Simulation summary

r2SCAN+U+rVV10 gives Tl16La16RhTi14VO64 [P4mm] a volume per atom of 14.9 Å³ per atom.